## zincblende BN, C-Si pair (C_N–Si_B), charge +1, spin 1/2, about C3v symmetry
DD-PBE0 on HSE06 geometries results
remark: probably depends on the cell's size
net spin on all the B atoms: 0.03 electrons
net spin on all the C atoms: 0.25 electrons
net spin on all the N atoms: 0.66 electrons
net spin on all the Si atoms: 0.06 electrons